| Formula | Space group | System | Theory | Remark | Surface energy [J m⁻²] |
|---|---|---|---|---|---|
| orthorhombic LaY<sub>2</sub>RhPd<sub>2</sub>Sn<sub>3</sub> | Amm2, no. 38 | (0 1 0) surface plane, 12.9 Å thick layer | HSE03 | doubtful: it includes the strain energy of another functional's geometry | 1.2 |
| orthorhombic Ca<sub>2</sub>ScO<sub>3</sub> | Immm, no. 71 | (0 0 1) surface plane, 14.8 Å thick layer | MS0 | doubtful: it includes the strain energy of another functional's geometry | 0.6 |
| hexagonal La<sub>3</sub>RuIn | P6<sub>3</sub>/mmc, no. 194 | (10-10) surface plane, 19.5 Å thick layer | HSE06 | doubtful: it includes the strain energy of another functional's geometry | 0.6 |
| monoclinic LaAgCu | C2/m, no. 12 | (1 0 0) surface plane, 8.1 Å thick layer | WC | doubtful: it includes the strain energy of another functional's geometry | 1.5 |